DFT results

When Sn2SiGe3 (P3m1) is calculated with DFT (r2SCAN), the DOS within ~0.4 eV of EF is 0.055 states/eV per atom.
We ran DFT (PBEsol) on the point defect Mo_Ta× (next to 6 N) in trigonal Mo2Ta2CN3 (P3m1, No. 156) (32-atom supercell) and found that its DOS within ~0.4 eV of EF is 0.318 states/eV per atom.
When the point defect As_W× in monoclinic WMoP2As2 (Cm, No. 8) (36-atom supercell) is calculated with DFT (PBEsol), the DOS within ~0.4 eV of EF is 0.271 states/eV per atom.
We ran DFT-LDA on MoReS4 (Pmmn) and found that its DOS within ~0.4 eV of EF is 0.409 states/eV per atom.
When the point defect As_Se in trigonal WTaS3Se (P3m1, No. 156) (1 of 4 replaced) is calculated with PBE+D3(BJ) (remark: doubtful), the DOS within ~0.4 eV of EF is 0.492 states/eV per atom.
We ran DFT-LDA on A15 triniobium aluminide and found that its DOS within ~0.4 eV of EF is 1.277 states/eV per atom.
When the point defect P_As (next to 3 Ga and 3 Ti) in hexagonal Ti2GaAs3 (P-6m2, No. 187) (1 of 12 replaced) is calculated with DFT (r2SCAN), the DOS within ~0.4 eV of EF is 0.580 states/eV per atom.
We ran r²SCAN+SOC on As substituting for Sn (next to 1 Si and 3 Sn) in SnSi2 (C2/m) (25% As) and found that its DOS within ~0.4 eV of EF is 0.240 states/eV per atom.
We ran DFT (PBE) on HfAuGa (P-6m2) and found that its DOS within ~0.4 eV of EF is 0.478 states/eV per atom.
When the point defect Va_Ti× (site 1 of 3) in monoclinic Ti8Si7Ge (C2/m, No. 12) (32-atom supercell) is calculated with DFT (PBEsol), the DOS within ~0.4 eV of EF is 0.637 states/eV per atom.
When tetragonal PtNiCuAl3 (P4mm, No. 99) is calculated with DFT (r2SCAN), the DOS within ~0.4 eV of EF is 0.287 states/eV per atom.
When Ga substituting for Al in B2 IrAl (Pm-3m) (1 in 16) is calculated with DFT (r2SCAN) (remark: doubtful), the DOS within ~0.4 eV of EF is 0.242 states/eV per atom.
When the point defect Br_C× in monoclinic YCBr (C2/m, No. 12) (24-atom supercell) is calculated with PBE+D3(BJ), the DOS within ~0.4 eV of EF is 0.224 states/eV per atom.
When a neutral He interstitial in TiNbAlC (P-6m2) (32-atom cell) is calculated with DFT-LDA, the DOS within ~0.4 eV of EF is 0.360 states/eV per atom.
When the point defect Sb_Ta in hexagonal MoTaSe2S2 (P-6m2, No. 187) (25% Sb-doped) is calculated with rev-vdW-DF2 (remark: doubtful: the average over energy may be far from the value at the Fermi level itself, and can even change the other way), the DOS within ~0.4 eV of EF is 0.310 states/eV per atom.
When trigonal Ti2SSe3 (P3m1, No. 156) is calculated with PBE+D3(BJ), the DOS within ~0.4 eV of EF is 0.297 states/eV per atom.
We ran PW91 on the point defect H_i× in trigonal IrCu2 (P-3m1, No. 164) (27-atom supercell under -1.5% (0001) biaxial strain ({111} of the parent cubic lattice)) and found that its DOS within ~0.4 eV of EF is 0.634 states/eV per atom.
When trigonal YSc2N3 (P-3m1, No. 164) is calculated with DFT-LDA, the DOS within ~0.4 eV of EF is 0.042 states/eV per atom.
When tetragonal CaZrPt6 (P4/mmm, No. 123) is calculated with WC (remark: doubtful), the DOS within ~0.4 eV of EF is 0.635 states/eV per atom.
When monoclinic Pt4GeSi3 (Pm, No. 6) is calculated with RPBE, the DOS within ~0.4 eV of EF is 0.261 states/eV per atom.
When the point defect S_C in CaC2-type lanthanum dicarbide (1 of 16 replaced) is calculated with DFT (r2SCAN), the DOS within ~0.4 eV of EF is 0.308 states/eV per atom.
We ran DFT (PBE) on Ta2Nb2V2C5N (Pm) and found that its DOS within ~0.4 eV of EF is 0.471 states/eV per atom.
When the point defect Pb_Al (next to 3 Al and 11 Li) in monoclinic Li5Al4 (C2/m, No. 12) (1 of 32 replaced) is calculated with DFT (r2SCAN), the DOS within ~0.4 eV of EF is 0.143 states/eV per atom.
We ran DFT (PBEsol) on half-Heusler NbCoSb and found that its DOS within ~0.4 eV of EF is 1.318 states/eV per atom.